First-principles data

formula, case, functional, remark, result
WF6 on the (0001) face of low-quartz SiO2 bearing 9.7 geminal silanol groups per nm², "coverage 0.70 per nm², intact", CCSD(T)-corrected RPA+rSE//r2SCAN+rVV10, not checked against measurements, adsorption energy (negative if bound) -0.26 eV
isolated neutral Si–Zr diatomic system, "lowest electronic state found, relative to the separate atoms", scalar-relativistic LDA, not checked against measurements, interaction energy (1.1 Å apart) 68.45 eV; interaction energy (1.2 Å apart) 43.51 eV; interaction energy (1.3 Å apart) 27.04 eV; interaction energy (1.4 Å apart) 16.35 eV; interaction energy (1.5 Å apart) 9.305 eV; interaction energy (1.6 Å apart) 4.734 eV